Calculated properties

With HSE06, we obtain for an O vacancy near the interface of amorphous SiO2 on amorphous InGaZnO4 (5.6 Å into the amorphous SiO2 from interface 1) (remark: one site in one model; one charge is only metastable; includes a wider rearrangement of the stack; an unsure charge correction; this method missed its lab check) a defect level (+2/+1) above EV of a-InGaZnO4 of 4.80 eV and a defect level (+2/0) above EV of a-InGaZnO4 of 4.22 eV.